DFT results

r²SCAN ΔSCF gives an In atom (neighbours O at 2.05, 2.06, 2.08, 2.15 and 2.24 Å; nearest metal Ga at 2.78 Å) in amorphous InGaZnO4 with a low mass density of 4.75 g cm⁻³ (non-defective cell, melt-quench realization 5) (remark: not checked against measurements; a learned potential made the glass) an In 3d core-level shift (CLS) from the mean In binding energy in the pristine film of 0.15 eV. RPBE//rev-vdW-DF2 gives the reaction RuF* → Ru* + F* on Ru(0001) precovered with 11.8 O per nm² (1.02 nm² cell) (remark: this method puts whole depositions too far uphill; the products may have a lower form, or attract) a reaction energy for separately adsorbed reactants and products of 1.33 eV.